Simulation summary

Within r²SCAN, Mg<sub>6</sub>Ni<sub>16</sub>As<sub>7</sub> (Fm-3m) is found to have a density of 7.16 g cm⁻³, an atomization energy per atom of 3.96 eV atom⁻¹ and a DOS at E<sub>F</sub> of 0.423 per eV per atom.
La7Ir5 (C2/m) was studied in r2SCAN+rVV10, where its density equals 9.80 g cm⁻³, its energy relative to competing phases equals 44 meV per atom, its atomization energy per atom equals 6.30 eV atom⁻¹ and its DOS at E<sub>F</sub> equals 0.57 per eV per atom.
Rh<sub>2</sub>AgZn<sub>3</sub> (P4/mmm) was studied in r2SCAN+rVV10, where its density equals 10.22 g cm⁻³, its energy relative to competing phases equals 19 meV per atom, its atomization energy per atom equals 3.66 eV atom⁻¹ and its DOS at E<sub>F</sub> equals 0.23 per eV per atom.
Ga<sub>11</sub>WSe<sub>30</sub> (P1) was studied in r2SCAN+rVV10, where its density equals 5.12 g cm⁻³, its energy relative to competing phases equals 94 meV per atom and its atomization energy per atom equals 3.33 eV atom⁻¹.
NbTe<sub>4</sub> (P4/mcc) was studied in r²SCAN, where its density equals 6.63 g cm⁻³, its energy relative to competing phases equals 19 meV per atom, its atomization energy per atom equals 3.46 eV atom⁻¹ and its DOS at E<sub>F</sub> equals 0.29 per eV per atom.
NiIn<sub>18</sub>Mo<sub>2</sub>O<sub>36</sub> (P1) was studied in r2SCANh, where its density equals 6.97 g cm⁻³ and its energy relative to competing phases equals 84 meV per atom.
CaYAl<sub>4</sub> (F-43m) was studied in r²SCAN, where its density equals 3.18 g cm⁻³, its energy relative to competing phases equals 17 meV per atom, its atomization energy per atom equals 3.88 eV atom⁻¹ and its DOS at E<sub>F</sub> equals 0.51 per eV per atom.
Within r2SCAN+U, Sr<sub>15</sub>Cu<sub>8</sub>SnIr<sub>8</sub>O<sub>48</sub> (P1) is found to have a density of 7.16 g cm⁻³ and an energy relative to competing phases of 35 meV per atom.
Zr<sub>6</sub>O<sub>2</sub>N (P-31m) was studied in r²SCAN, where its density equals 6.87 g cm⁻³, its energy relative to competing phases equals 13 meV per atom, its atomization energy per atom equals 6.73 eV atom⁻¹ and its DOS at E<sub>F</sub> equals 0.57 per eV per atom.
moncheite (PtTe<sub>2</sub>) was studied in r2SCAN+rVV10, where its density equals 9.95 g cm⁻³, its energy relative to competing phases equals -80 meV per atom, its atomization energy per atom equals 4.10 eV atom⁻¹ and its DOS at E<sub>F</sub> equals 0.41 per eV per atom. In the lab, it shows a density of 10.16 g/cm³ (moncheite).
HfNb<sub>2</sub>C<sub>3</sub> (P-3m1) was studied in r²SCAN, where its density equals 9.52 g cm⁻³, its energy relative to competing phases equals -3 meV per atom, its atomization energy per atom equals 7.81 eV atom⁻¹ and its DOS at E<sub>F</sub> equals 0.26 per eV per atom.
Within r²SCAN, Ag<sub>2</sub>S (Cmcm) is found to have a density of 6.73 g cm⁻³, an energy relative to competing phases of -46 meV per atom and an atomization energy per atom of 3.02 eV atom⁻¹. In the lab, Ag2S (P21/c) shows a cohesive energy of 3.03 eV per atom (heats of formation). In the lab, Ag2S (acanthite, monoclinic, P21/c) shows a density of 7.317 g/cm³.
Within r²SCAN, Gd24ScGa7O48 (Cm) is found to have a density of 7.57 g cm⁻³, an energy relative to competing phases of 10 meV per atom and an atomization energy per atom of 6.60 eV atom⁻¹.
FeCo<sub>6</sub> (R-3m) was studied in r²SCAN, where its density equals 8.76 g cm⁻³, its energy relative to competing phases equals 10 meV per atom, its atomization energy per atom equals 4.77 eV atom⁻¹ and its DOS at E<sub>F</sub> equals 0.90 per eV per atom.
Sr3In4Pb (Cmcm) was studied in PBEsol, where its density equals 6.32 g cm⁻³, its energy relative to competing phases equals 10 meV per atom and its DOS at E<sub>F</sub> equals 0.28 per eV per atom.
Within r²SCAN, Pr<sub>2</sub>PtO<sub>4</sub> (I4/mmm) is found to have a density of 8.77 g cm⁻³ and an energy relative to competing phases of 66 meV per atom.
Within r²SCAN, Y3ReC3 (Cmcm) is found to have a density of 6.91 g cm⁻³, an energy relative to competing phases of -10 meV per atom, an atomization energy per atom of 6.64 eV atom⁻¹ and a DOS at E<sub>F</sub> of 0.40 per eV per atom.
Within r²SCAN, HeCu<sub>16</sub> (Im-3m) (non-spin-polarized) is found to have a density of 8.76 g cm⁻³, an atomization energy per atom of 3.42 eV atom⁻¹ and a DOS at E<sub>F</sub> of 0.263 per eV per atom.
Tm<sub>5</sub>Ni<sub>2</sub>In<sub>4</sub> (Pbam) was studied in r²SCAN, where its density equals 9.65 g cm⁻³, its energy relative to competing phases equals -3 meV per atom and its DOS at E<sub>F</sub> equals 0.55 per eV per atom.
Within r²SCAN, ZrNbCF (R3m) is found to have a density of 5.34 g cm⁻³, an atomization energy per atom of 6.59 eV atom⁻¹ and a DOS at E<sub>F</sub> of 0.439 per eV per atom.
Within r²SCAN, La<sub>5</sub>Au<sub>2</sub> (C2/c) is found to have a density of 7.82 g cm⁻³, an energy relative to competing phases of 24 meV per atom, an atomization energy per atom of 4.30 eV atom⁻¹ and a DOS at E<sub>F</sub> of 1.03 per eV per atom.
Within r²SCAN, HfRhGa (P-62m) is found to have a density of 11.81 g cm⁻³, an energy relative to competing phases of -19 meV per atom, an atomization energy per atom of 5.78 eV atom⁻¹ and a DOS at E<sub>F</sub> of 0.69 per eV per atom.
Within r²SCAN, Cu<sub>2</sub>HgSiSe<sub>2</sub>S<sub>2</sub> (C2) is found to have a density of 5.79 g cm⁻³, an energy relative to competing phases of 21 meV per atom and an atomization energy per atom of 3.40 eV atom⁻¹.
Within r2SCAN+rVV10, AgSbTe (C2/m) is found to have a density of 6.48 g cm⁻³, an energy relative to competing phases of 109 meV per atom, an atomization energy per atom of 2.79 eV atom⁻¹ and a DOS at E<sub>F</sub> of 0.12 per eV per atom.
Within r2SCAN+rVV10, K<sub>3</sub>TmV<sub>2</sub>O<sub>8</sub> (P-3m1) is found to have a density of 3.91 g cm⁻³ and an energy relative to competing phases of -34 meV per atom.
Within r²SCAN, Ti<sub>4</sub>SiN<sub>2</sub> (P6<sub>3</sub>/mmc) is found to have a density of 4.75 g cm⁻³, an energy relative to competing phases of 153 meV per atom, an atomization energy per atom of 6.03 eV atom⁻¹ and a DOS at E<sub>F</sub> of 0.48 per eV per atom.
Within r2SCAN+rVV10, MgHg4Te5 (I-4m2) is found to have a density of 7.05 g cm⁻³, an energy relative to competing phases of 7 meV per atom and an atomization energy per atom of 2.04 eV atom⁻¹.
Pd<sub>6</sub>Ag<sub>5</sub>Sb (Immm) was studied in r²SCAN, where its density equals 10.98 g cm⁻³, its energy relative to competing phases equals -2 meV per atom, its atomization energy per atom equals 3.65 eV atom⁻¹ and its DOS at E<sub>F</sub> equals 0.26 per eV per atom.
CdZnAsBr (Pmma) was studied in r²SCAN, where its density equals 4.87 g cm⁻³, its energy relative to competing phases equals 40 meV per atom and its atomization energy per atom equals 2.17 eV atom⁻¹.
Ga2BiP (I-42d) was studied in r²SCAN, where its density equals 6.22 g cm⁻³, its energy relative to competing phases equals 60 meV per atom and its atomization energy per atom equals 3.05 eV atom⁻¹.
Within r²SCAN, perovskite YCrO<sub>3</sub> is found to have a density of 5.75 g cm⁻³, an energy relative to competing phases of -58 meV per atom and an atomization energy per atom of 6.44 eV atom⁻¹. Measurements on it find a density of 5.746 g/cm³ (perovskite, from unit-cell volume).
Ag<sub>2</sub>MgGeO<sub>4</sub> (I-4) was studied in r²SCAN, where its density equals 5.69 g cm⁻³, its energy relative to competing phases equals 44 meV per atom and its atomization energy per atom equals 4.30 eV atom⁻¹.